Cs5BiF2 (Cmcm) | r2SCAN+rVV10 | n(Cs 5p) per atom summed over filled states: 5.9 | VBM-referenced center of mass of the occupied Cs 5p partial DOS: -10.03 eV | n(Bi 6s) per atom summed over filled states: 1.8 | VBM-referenced center of mass of the occupied Bi 6s partial DOS: -8.88 eV | n(Bi 6p) per atom summed over filled states: 4.7 | VBM-referenced center of mass of the occupied Bi 6p partial DOS: -0.34 eV
RbBaBiBr6 (rubidium barium bismuth bromide) (#163) | r2SCAN+rVV10 | n(Rb 4p) per atom summed over filled states: 6.0 | VBM-referenced center of mass of the occupied Rb 4p partial DOS: -9.02 eV | n(Ba 5p) per atom summed over filled states: 6.0 | VBM-referenced center of mass of the occupied Ba 5p partial DOS: -11.17 eV | n(Bi 6s) per atom summed over filled states: 2.0 | VBM-referenced center of mass of the occupied Bi 6s partial DOS: -8.99 eV
Ni5AuGa4 intermetallic (#123) | r2SCAN | n(Ni 3d) per atom summed over filled states: 8.9 | centre of gravity of the occupied Ni 3d states with respect to the Fermi energy: -2.00 eV | n(Au 5d) per atom summed over filled states: 9.7 | centre of gravity of the occupied Au 5d states with respect to the Fermi energy: -4.70 eV | n(Ga 4s) per atom summed over filled states: 1.1 | centre of gravity of the occupied Ga 4s states with respect to the Fermi energy: -7.82 eV
PuSe2Cl4 (#2) | r2SCAN+rVV10 | n(Pu 6d) per atom summed over filled states: 2.0 | n(Pu 5f) per atom summed over filled states: 4.9 | centre of gravity of the occupied Pu 5f states with respect to the Fermi energy: -1.61 eV | n(Se 4p) per atom summed over filled states: 3.9 | centre of gravity of the occupied Se 4p states with respect to the Fermi energy: -3.29 eV | n(Cl 3p) per atom summed over filled states: 5.3
AlPoCl (#58) | r2SCAN+rVV10 | n(Al 3p) per atom summed over filled states: 1.7 | n(Po 6p) per atom summed over filled states: 4.2 | VBM-referenced center of mass of the occupied Po 6p partial DOS: -1.82 eV | n(Cl 3p) per atom summed over filled states: 5.5 | VBM-referenced center of mass of the occupied Cl 3p partial DOS: -3.09 eV
BaYCoMnO5 (#8) | r2SCAN+U | n(Ba 5p) per atom summed over filled states: 5.9 | centre of gravity of the occupied Ba 5p states with respect to the Fermi energy: -12.13 eV | n(Y 4d) per atom summed over filled states: 1.2 | centre of gravity of the occupied Y 4d states with respect to the Fermi energy: -4.27 eV | n(Co 3d) per atom summed over filled states: 7.1 | centre of gravity of the occupied Co 3d states with respect to the Fermi energy: -3.54 eV
KBrF2 (#166) | r2SCAN | n(K 3p) per atom summed over filled states: 6.0 | VBM-referenced center of mass of the occupied K 3p partial DOS: -11.20 eV | n(Br 4p) per atom summed over filled states: 4.6 | VBM-referenced center of mass of the occupied Br 4p partial DOS: -1.46 eV | n(F 2p) per atom summed over filled states: 5.5 | VBM-referenced center of mass of the occupied F 2p partial DOS: -3.24 eV
CsNiPS4 (I4/mcm) | r2SCAN+rVV10 | n(Cs 5p) per atom summed over filled states: 6.0 | VBM-referenced center of mass of the occupied Cs 5p partial DOS: -8.15 eV | n(Ni 3d) per atom summed over filled states: 8.8 | VBM-referenced center of mass of the occupied Ni 3d partial DOS: -1.10 eV | n(P 3p) per atom summed over filled states: 2.8 | n(S 3p) per atom summed over filled states: 4.6
La2Pd4Ga3Sn intermetallic (#115) | r2SCAN | n(Ga 4s) per atom summed over filled states: 1.2 | centre of gravity of the occupied Ga 4s states with respect to the Fermi energy: -6.56 eV | n(Ga 4p) per atom summed over filled states: 2.1 | centre of gravity of the occupied Ga 4p states with respect to the Fermi energy: -2.68 eV | n(Sn 5s) per atom summed over filled states: 1.3 | centre of gravity of the occupied Sn 5s states with respect to the Fermi energy: -7.75 eV
AuSc6Se3S2 (#12) | r2SCAN | n(S 3p) per atom summed over filled states: 4.8 | centre of gravity of the occupied S 3p states with respect to the Fermi energy: -5.42 eV
CsLiPu2S4 (cesium lithium plutonium sulfide) (#63) | r2SCAN+rVV10 | n(Cs 5p) per atom summed over filled states: 5.9 | VBM-referenced center of mass of the occupied Cs 5p partial DOS: -8.70 eV | n(Pu 6d) per atom summed over filled states: 2.0 | n(Pu 5f) per atom summed over filled states: 5.3 | VBM-referenced center of mass of the occupied Pu 5f partial DOS: -1.03 eV | n(S 3p) per atom summed over filled states: 4.7
Tl2B12H12 (Fm-3) | r2SCAN | n(H 1s) per atom summed over filled states: 0.9 | VBM-referenced center of mass of the occupied H 1s partial DOS: -2.93 eV
La2CuAg (Pmn21) | r2SCAN | n(La 5d) per atom summed over filled states: 2.3 | centre of gravity of the occupied La 5d states with respect to the Fermi energy: -1.58 eV | n(La 4f) per atom summed over filled states: 0.1 | centre of gravity of the occupied La 4f states with respect to the Fermi energy: -1.58 eV | n(Cu 3d) per atom summed over filled states: 9.7 | centre of gravity of the occupied Cu 3d states with respect to the Fermi energy: -3.08 eV
EuGe (europium germanide) (#63) | r2SCAN | n(Eu 5d) per atom summed over filled states: 1.6 | centre of gravity of the occupied Eu 5d states with respect to the Fermi energy: -2.43 eV | n(Eu 4f) per atom summed over filled states: 6.8 | centre of gravity of the occupied Eu 4f states with respect to the Fermi energy: -0.33 eV | n(Ge 4s) per atom summed over filled states: 1.3 | centre of gravity of the occupied Ge 4s states with respect to the Fermi energy: -8.29 eV
GaV3O9 (C2/c) | r2SCAN | n(Ga 4s) per atom summed over filled states: 0.4 | VBM-referenced center of mass of the occupied Ga 4s partial DOS: -5.79 eV | n(Ga 4p) per atom summed over filled states: 0.7 | VBM-referenced center of mass of the occupied Ga 4p partial DOS: -3.91 eV | n(V 3d) per atom summed over filled states: 2.9 | VBM-referenced center of mass of the occupied V 3d partial DOS: -3.20 eV
Rb2AuAs (rubidium gold arsenide) (#63) | r2SCAN+rVV10 | n(Rb 4p) per atom summed over filled states: 6.0 | VBM-referenced center of mass of the occupied Rb 4p partial DOS: -12.27 eV | n(Au 5d) per atom summed over filled states: 9.7 | VBM-referenced center of mass of the occupied Au 5d partial DOS: -3.84 eV | n(As 4s) per atom summed over filled states: 1.8 | VBM-referenced center of mass of the occupied As 4s partial DOS: -9.98 eV
Tb4N2Te3 (#52) | r2SCAN+rVV10 | n(Te 5p) per atom summed over filled states: 4.7 | VBM-referenced center of mass of the occupied Te 5p partial DOS: -2.01 eV
Cs2TiTeS2 (#63) | r2SCAN+rVV10 | n(Te 5p) per atom summed over filled states: 4.9 | VBM-referenced center of mass of the occupied Te 5p partial DOS: -0.98 eV | n(S 3p) per atom summed over filled states: 4.9 | VBM-referenced center of mass of the occupied S 3p partial DOS: -2.20 eV
SrCa5Sb4 (strontium calcium antimonide) (#12) | r2SCAN+rVV10 | n(Sb 5s) per atom summed over filled states: 1.8 | VBM-referenced center of mass of the occupied Sb 5s partial DOS: -8.94 eV | n(Sb 5p) per atom summed over filled states: 5.0 | VBM-referenced center of mass of the occupied Sb 5p partial DOS: -2.06 eV
ScMgNi2 intermetallic (#123) | r2SCAN | n(Sc 3d) per atom summed over filled states: 2.0 | centre of gravity of the occupied Sc 3d states with respect to the Fermi energy: -2.22 eV | n(Ni 3d) per atom summed over filled states: 9.0 | centre of gravity of the occupied Ni 3d states with respect to the Fermi energy: -1.89 eV
Zr6AlSn intermetallic (#123) | r2SCAN | n(Zr 4d) per atom summed over filled states: 3.1 | centre of gravity of the occupied Zr 4d states with respect to the Fermi energy: -1.57 eV | n(Al 3p) per atom summed over filled states: 2.4 | centre of gravity of the occupied Al 3p states with respect to the Fermi energy: -2.31 eV | n(Sn 5s) per atom summed over filled states: 1.3 | centre of gravity of the occupied Sn 5s states with respect to the Fermi energy: -8.23 eV
YAuIn2 intermetallic (#63) | r2SCAN | n(Y 4d) per atom summed over filled states: 2.1 | centre of gravity of the occupied Y 4d states with respect to the Fermi energy: -2.47 eV | n(Au 5d) per atom summed over filled states: 9.5 | centre of gravity of the occupied Au 5d states with respect to the Fermi energy: -5.44 eV | n(In 5s) per atom summed over filled states: 1.1 | centre of gravity of the occupied In 5s states with respect to the Fermi energy: -6.36 eV
perovskite DyGaO3 | r2SCAN | n(O 2p) per atom summed over filled states: 4.9 | VBM-referenced center of mass of the occupied O 2p partial DOS: -1.71 eV
C9H20LiN3O2S (#2) | r2SCAN+rVV10 | n(C 2p) per atom summed over filled states: 3.0 | VBM-referenced center of mass of the occupied C 2p partial DOS: -5.46 eV | n(O 2p) per atom summed over filled states: 4.9 | VBM-referenced center of mass of the occupied O 2p partial DOS: -3.92 eV | n(N 2p) per atom summed over filled states: 3.4 | VBM-referenced center of mass of the occupied N 2p partial DOS: -3.83 eV